Computed values

According to r2SCAN+rVV10, a substrate-free Hf0.5Zr0.5O2 film with a thickness of 6 cation layers, cut parallel to the (001) plane of the polar Pca21 crystal (polar axis ∥ c, Hf–Zr alternating planes, 1×2 cell, 2(OH⁻ on +P face + H⁺ on −P face), 2 In on Hf and 1 V_O per 53 Å² cell, dopants at the +P surface, in its outermost cation layer) (remark: not checked against measurements; includes a lasting rearrangement of the host) has an E_sol per In (bixbyite In2O3 → monoclinic HfO2) of 0.016 eV per In.
At the PBEsol on r2SCAN+rVV10 geometries level, a free-standing (110) film of 6 cation layers cut from rutile (P42/mnm) SnO2 (2×1 cell, bare, doped with 2 In for Sn and 1 O vacancy per 43 Å² cell, dopants in the outermost cation layer) (remark: not checked against measurements) shows a solution energy (taking up bixbyite In2O3 and giving off rutile SnO2) of 0.076 eV per In and a ΔE_vac(doped) − ΔE_vac(undoped) with ΔE_vac taken as dopant-side face minus far face of -0.73 eV.